Computed values

monoclinic NaBe$_{2}$Zn$_{2}$P$_{3}$ (C2/m, no. 12) / r2SCAN meta-GGA (remark: doubtful: it includes the strain energy of another functional's geometry) / formation energy referenced to the R$\bar{3}$m phases of NaBe$_{4}$P$_{3}$ and NaZn$_{4}$P$_{3}$: 72.09 meV/atom